When MgAuN in F-43m is calculated with r²SCAN, the formation energy from the elements is 0.4 eV per atom. When YBr3(ClO2)2 in P2/c is calculated with r2SCAN+rVV10, the formation energy from the elements is -0.8 eV per atom. When B4 Be1 Zr1 in Cmmm, orthorhombic is calculated with r²SCAN, the formation energy from the elements is -0.5 eV per atom. We ran r²SCAN on Ca3 S8 Ta2 in P21/c, monoclinic and found that its formation energy from the elements is -1.7 eV per atom. We ran r²SCAN on Li2 Mg1 O3 Pd1 in Pmm2, orthorhombic and found that its formation energy from the elements is -1.9 eV per atom. When Ca1 F4 Pb1 in Fd-3m, cubic is calculated with HSE, the formation energy from the elements is -3.2 eV per atom. When B1 Ir1 Li1 in Fddd, orthorhombic is calculated with r²SCAN, the formation energy from the elements is -0.5 eV per atom. We ran HSE on B1 Be2 Cu1 S4 in Pc, monoclinic and found that its formation energy from the elements is -0.8 eV per atom.